Calculated properties

| crystal | system | functional | remark | result |
|---|---|---|---|---|
| (10-10) surface of AlN with one NH2 group bound to each outermost aluminum atom and one hydrogen atom to each outermost nitrogen atom | surface N atom (bonded to 3 Al, and to Zn of the adsorbate; 1.8 Å below the adsorbate-free surface's top heavy atom) beside the adsorbed product of the step N-H* + ZnEt2 → N-ZnEt* + C2H6, coverage = 1.08/nm2 | r2SCAN on r2SCAN+rVV10 geometries | the product may have lower forms | Bader charge of N (ground state) -2.22 e; Bader charge of N (with the core hole, counting its charge) -1.68 e |
| reaction CH2C(CH2)NC* → CH2CCH2* + CN* on Ni-terminated δ-Ni2Si(100) (axes b < a < c) precovered with 8.6 SiCl per nm² | 1.05 nm² surface supercell | r2SCAN+rVV10//rev-vdW-DF2 | the same calculation in rev-vdW-DF2 missed its lab check on clean surfaces' barriers; the layer has a lower arrangement that the search missed; the layer rearranges into a higher form than its reference, and a lower one may exist | activation barrier from the adsorbed reactant 1.62 eV |